Mo(110)-(2×1) with 0.5 ML of O in threefold hollow sites, surface Mo atom (bonded to O and 10 Mo, and to C of the adsorbate; 1.0 Å below the adsorbate-free surface's top heavy atom; one of 2 alike) beside reacted W(CO)6 (split into C5O5W (on Mo and O) and CO (on Mo)), adsorbate coverage of 0.89 per nm² / r2SCAN on r2SCAN+rVV10 geometries (remark: other products may be lower) / atoms-in-molecules (AIM) charge on Mo in the ground state: 0.64 e / atoms-in-molecules (AIM) charge on Mo with the core vacancy present and its charge counted: 0.19 e
the aqueous conversion of [Ge(H2SiO4)(OH)4]²⁻ (trigonal bipyramidal, singlet, ligand bound by 1 O, protonated at O ×2) to [Ge(H3SiO4)(OH)5]²⁻ (octahedral, singlet, ligand bound by 1 O, protonated at O ×3), balanced by liquid water; ligand, in any protonation state: silicate / ωB97M-V/SMD//B3LYP-D4 with 12 explicit outer waters and a learned potential's vibrations (remark: not checked against measurements; unsure by about 10 kJ/mol) / standard-state Gibbs free energy change (25 °C): 0.0 kJ mol⁻¹
Ru(EtCp)2 adsorbed on fluorinated α-Al2O3(0001), with 15.3 bridging F per nm², intact molecule, surface coverage 0.73 nm^-2 / r2SCAN+rVV10 (remark: not checked against measurements) / adsorbate binding energy Eb (more negative = stronger binding): -0.62 eV
7.6×10²⁰ cm⁻³ Bi-doped SiC (polytype 3C, F-43m, Si-site dopant fraction 1.56%), periodically repeated neutral dopants, lattice constants fixed at the undoped r2SCAN values, no SOC / r2SCAN (remark: not checked against measurements) / ratio of free-electron concentration to dopant concentration: 1
monoclinic hafnium oxide, interstitial nitrogen (N_{i}), lowest-energy configuration for each charge state / r2SCAN (remark: not checked against measurements) / lowest principal elastic dipole moment at charge +3 and EF = Ev (positive sign: defect expands the lattice): 4.2 eV / middle eigenvalue of the elastic dipole tensor, charge state +3, EF at the valence band maximum (positive for lattice expansion): 11.1 eV / maximum eigenvalue of the elastic dipole tensor Pij for q = +3 and EF = E_VBM (positive = expansive): 17.2 eV
the reaction O2* → 2 O* on Ru(10-15) precovered with 5.9 C2H5 per nm², 1.35 nm² cell / rev-vdW-DF2 (remark: not checked against measurements; it may split as it lands; the layer rearranges into a lower form than its reference; the layer has a lower arrangement that the search missed; the search may have missed a lower arrangement of the layer) / surface reaction energy ΔE, each adsorbate in its own cell: -3.47 eV
HZO [Pc], carbon–vacancy complex (C_{O}–V_{O}), polar orthorhombic phase, Hf and Zr in alternate (001) planes, charge +3, spin 1/2, on the O site with 1 Hf and 2 Zr at a mean 2.11 Å and the O site with 2 Hf and 1 Zr at a mean 2.11 Å, about C1 symmetry, nucleus: O with 2 Hf at 2.11 to 2.26 Å and 2 Zr at 2.15 to 2.29 Å, 2.64 Å from the atom with the most spin / r2SCAN on HSE06 geometries / e²qQ/h for ¹⁷O: -1.23 MHz / spin-up minus spin-down electron count in the atom's Voronoi cell: 0.023 electrons
reaction SiH4* → SiH3* + H* on Si-terminated tetragonal MoSi2(112) precovered with 4.0 N(CH3)2 per nm², lateral cell area: 1.24 nm² / rev-vdW-DF2 (remark: this method missed its lab check on clean surfaces' barriers; an adsorbed state may be short-lived; the saddle has no imaginary mode on a rigid slab) / reverse activation barrier from the separately adsorbed products: 1.35 eV
gaseous HfCp2F, name: bis(cyclopentadienyl)fluorohafnium / ωB97M-V without VV10//ωB97X-D3(BJ) (remark: not checked against measurements) / electronic contribution to the mean static polarizability: 20.7 Å³
quartz (silica) [P3221], fluorine–magnesium complex (F_{O}–Mg_{Si}), charge 0, spin 1/2, about C1 symmetry, nucleus: O with 2 Si at 1.60 to 1.63 Å, 2.54 Å from the atom with the most spin / r2SCAN on HSE06 geometries (remark: HSE06, which gave the structure, may spread the hole too far; in a test radical the isotropic part was over 25% off the all-electron value) / isotropic hyperfine interaction with the oxygen-17 nucleus: -4.03 MHz / anisotropic part b of the ¹⁷O hyperfine interaction (A∥ = a_iso + 2b): -9.62 MHz
amorphous InGaZnO4 with a low mass density of 5.53 g cm⁻³, O atom (bonded to 2 In and 1 Ga; 3.71 Å from the defect) at an O vacancy holding one H (charge -1; as H on metal; the missing O was bonded to 2 In and 1 Ga; nearest metals Ga at 2.0 Å, In at 2.6 Å, In at 2.9 Å, Ga at 2.9 Å and Zn at 3.3 Å) / LAK on r2SCAN geometries (remark: such values missed their lab check; a learned potential made the glass; metals trap two of the electrons, and in HSE06 such forms are almost never as stable as charge +1) / ¹⁷O quadrupolar coupling constant C_Q: 3.49 MHz
magnesium oxide, niobium incorporated on the magnesium sublattice (Nb_{Mg}), 1×10²⁰ cm⁻³ of defects in the +3 charge state, neglecting phonon-carrier scattering / PBEsol (partly with r2SCAN force constants) + T-matrix and Boltzmann transport (remark: the same calculation in r2SCAN missed its lab check on dopants that give free carriers) / average phonon-defect scattering rate at 2 THz due to the mass difference only: 1.1 ns⁻¹ / average phonon-defect scattering rate at 3 THz due to the mass difference only: 11 ns⁻¹ / average phonon-defect scattering rate at 4 THz due to the mass difference only: 120 ns⁻¹ / average phonon-defect scattering rate at 6 THz due to the mass difference only: 92 ns⁻¹ / average phonon-defect scattering rate at 8 THz due to the mass difference only: 28 ns⁻¹ / average phonon-defect scattering rate at 12 THz due to the mass difference only: 19 ns⁻¹
the gas-phase dissociative electron attachment e⁻ + AlMe2(OH2) → AlMe(OH2)⁻ (as loosely held pieces) + CH3 / r2SCAN-D4//ωB97X-D3(BJ) (remark: not checked against measurements) / thermochemical reaction threshold ΔE(0 K): 2.04 eV
NbVP [Pnma], r2SCAN structure, axes b < a < c / PBEsol + Boltzmann transport with a constant mean free path (remark: not checked against measurements) / transverse Lorentz-force magnetoresistance Δρ/ρ (mean over three axes, B × MFP = 100 T nm): 2.9 % / transverse Lorentz-force magnetoresistance Δρ/ρ (mean over three axes, B × MFP = 1000 T nm): 61 % / relative resistivity change from orbital motion in a longitudinal magnetic field, averaged over three axes at Bℓ = 100 T nm: 1.4 % / relative resistivity change from orbital motion in a longitudinal magnetic field, averaged over three axes at Bℓ = 1000 T nm: 26 %
gaseous TiCl(NH2)2⁺, singlet, cation of: diamidochlorotitanium / ωB97X-D3(BJ) / ZPE: 1.420 eV / lowest harmonic frequency: 65 cm-1 / max. harmonic vib. freq.: 3593 cm-1
isolated system of one neutral neon atom and one neutral osmium atom, lowest electronic state found, positive when Os carries the partial positive charge / scalar-relativistic r2SCAN / dipole at 0.6 Å internuclear separation: -1.39 D / dipole at 0.7 Å internuclear separation: -1.13 D / dipole at 0.8 Å internuclear separation: -1.74 D / dipole at 0.9 Å internuclear separation: -3.46 D / dipole at 1 Å internuclear separation: -4.31 D / dipole at 1.1 Å internuclear separation: -3.82 D
gas-phase reaction [Ga(SiH3)3]2 → 2 Ga(SiH3)3 / a collision-limit estimate on r2SCAN-D4//PBE0-D3(BJ) (remark: not checked against measurements) / log10 of an upper bound on the high-pressure rate constant in s⁻¹ at 200 °C: 9.4 / log10 of an upper bound on the high-pressure rate constant in s⁻¹ at 300 °C: 11.5 / log10 of an upper bound on the high-pressure rate constant in s⁻¹ at 400 °C: 12.9
an extra Zn atom in amorphous Si4O5N2, Fermi level at mid-gap / HSE06 on r2SCAN geometries (remark: not checked against measurements; a learned potential made the glass; no lower charge was tried) / ground-state charge state: 0.00 e
Ce-doped polar orthorhombic HfO2 (Pca2₁) with Ce on 25% of cation sites, zero stress, single Hf24Ce8O64 SQS, homogeneous polarization switching via the tetragonal phase / r2SCAN+rVV10 (remark: the tetragonal structure is distorted) / V‡ per cation site: 35.04 Å³ / computed E_gap (at the transition state): 2.3 eV
amorphous In-Ga-Zn oxide (In:Ga:Zn = 2:1:2), O atom (bonded to 1 Ga and 3 Zn; 2.79 Å from the defect) at interstitial H (charge -1; as H on metal; nearest metals Ga at 1.6 Å, Ga at 2.1 Å, Zn at 2.9 Å, Ga at 3.2 Å and Ga at 3.2 Å) / LAK on r2SCAN geometries (remark: such values missed their lab check; a learned potential made the glass; usually not the lowest form at this charge) / ¹⁷O quadrupolar coupling constant C_Q: 2.10 MHz
gaseous Ru(EtCp)Et, name: ethyl(ethylcyclopentadienyl)ruthenium / PBE0-D3(BJ)//ωB97X-D3(BJ) (remark: not checked against measurements) / ionization energy without geometry relaxation: 6.62 eV / adiabatic ionisation potential (AIP): 6.30 eV / vertical electron affinity EA_v: 0.12 eV / AEA: 0.40 eV / vertical electron detachment energy of the anion: 0.59 eV
Si0.5Ge0.5(100)-(2×1), with one H on each dimer atom, O atom (in CO; bonded to C) of reacted CO (inserted into a surface Ge-Si bond), coverage 0.82 per nm² / r2SCAN ΔSCF on r2SCAN+rVV10 geometries (remark: not checked against measurements; one random arrangement of the alloy; other products may be lower; less sure, as electrons probably drifted into a level that the hole pulls down) / ΔEB(O 1s) relative to C-bonded O in CO gas: -7.04 eV / O 1s final-state shift (screening part only) vs. C-bonded O in CO(g): -4.82 eV
HfO2-on-SiO2 dielectric stack on the (110) surface of silicon, Si dangling bond (backed by three Si, a centre of the Pb family) (charge -1; 0.4 Å into the Si from the Si/SiO2 interface at the channel's upper face; nearest its centre are Si at 0.0 Å, Si at 2.3 Å and Si at 2.3 Å) in a stack / PBEsol on HSE06 geometries (remark: atoms' shifts narrowly missed their lab check; one small model of the interface) / initial-state contribution to the defect-induced O 1s binding-energy shift of an atom 3.6 Å from the defect's center: -0.27 eV / defect-induced initial-state Si 2p binding-energy shift averaged over 3 atoms 3.7 Å from the defect center: -0.31 eV / initial-state contribution to the defect-induced O 1s binding-energy shift of an atom 3.7 Å from the defect's center: -0.23 eV / initial-state contribution to the defect-induced Si 2p binding-energy shift of an atom 3.9 Å from the defect's center: -0.19 eV / initial-state contribution to the defect-induced Si 2p binding-energy shift of an atom 4.0 Å from the defect's center: -0.33 eV / defect-induced ΔEB(Si 2p) (initial state, one atom 4.1 Å from the defect center, lower of 2 distinct values there): -0.30 eV
H2O adsorbate on a clean AlN(10-10) substrate, coverage 1.08 per nm², reacted: split into OH (on Al) and H (on N), 1 O-H bond opened / r2SCAN+rVV10 (remark: not checked against measurements) / reactive adsorption energy from the gas (negative if exothermic): -3.17 eV
clean RuAl(110), O atom (in C5CrO5; bonded to C, and to Ru of the surface; one of 2 alike) of reacted Cr(CO)6 (split into C5CrO5 (on Al and Ru) and CO (on Al and Ru)), adsorbate coverage of 1.00 per nm² / RPBE ΔSCF on r2SCAN+rVV10 geometries (remark: not checked against measurements; other products may be lower) / O 1s core-electron binding energy shift (ΔCEBE) relative to O bound to C in an isolated Cr(CO)6 molecule once the adsorbate-free substrate's work function is added: -4.31 eV
electron-impact dissociative attachment of FeH(CO)3 gas forming Fe(CO)3 and H⁻ / r2SCAN-D4//ωB97X-D3(BJ) (remark: not checked against measurements) / thermochemical reaction threshold ΔE(0 K): 1.92 eV
P at the Σ3 (112)[1-10] symmetric tilt grain boundary in fcc Cu, one solute atom per 0.63 nm² / PBEsol (remark: only its sign in r2SCAN was checked against measurements) / effect of solute on work of separation, per solute atom, Rice-Wang (positive = cohesion-enhancing, negative = embrittling), ground-state solute site on either fracture surface: -0.88 eV
gas-phase ligand exchange Ru(EtCp)2 + Al(CH3)3 → Ru(EtCp)(CH3) + Al(EtCp)(CH3)2 / PBE0-D3(BJ)//ωB97X-D3(BJ) (remark: not checked against measurements) / H(TS) − ΣH(isolated starting reactants) at 298 K for step 2 of 2 on the singlet path: 194.7 kJ mol⁻¹
clean NiSi(010) (Pnma setting, b the shortest axis), C atom (in CH3; bonded to 3 H, and to Si of the surface) of reacted AlMeCl2 (split into AlCl2 (on Ni and Si) and CH3 (on Si)), adsorbate coverage of 0.89 per nm² / r2SCAN ΔSCF on r2SCAN+rVV10 geometries (remark: its lab check passed, but had no case like this; the thin slab distorts; the surface is metastable, as it has a lower form; other products may be lower) / Fermi-referenced C 1s XPS binding energy calibrated to a single measured peak: 283.20 eV
H/Si(110) surface, H-covered everywhere but the reaction site, reaction GeH2(g) → GeH2* (addition to dangling bonds; the Ge atom bridges the two sites) at two bonded surface atoms (bare Si and bare Si), lateral cell area of 1.25 nm² / RPBE//r2SCAN+rVV10 (remark: not checked against measurements) / E(product) − E(separated reactants): -2.07 eV
amorphous indium gallium zinc oxide with an atomic ratio of In:Ga:Zn = 1:3:6, H atom (neighbours Ga at 1.67 Å (which has 3 O), Zn at 1.77 Å (3 O); nearest O at 2.66 and 2.71 Å) at an O vacancy holding one H (charge -1; as H on metal; the missing O was bonded to 1 In, 1 Ga and 2 Zn; nearest metals Ga at 1.9 Å, Zn at 2.0 Å, Zn at 2.3 Å, In at 2.9 Å and Zn at 3.5 Å) / r2SCAN (remark: such values missed their lab check, which had only other elements; a learned potential made the glass; it may ionize in a larger cell; metals trap two of the electrons, and in HSE06 such forms are almost never as stable as charge +1) / C_Q(²H): 0.055 MHz / ηQ: 0.56
reaction cyclo[C(CH2CH3)(SiI)CHCHCHCH]* → cyclo[C(CH2CH3)(Si)CHCHCHCH]* + I* on Si-terminated CoSi2(111) / rev-vdW-DF2 (remark: this method missed its lab check; the saddle has no imaginary mode on a rigid slab; an earlier saddle may be higher) / energy barrier for the surface reaction from the adsorbed initial state: 0.37 eV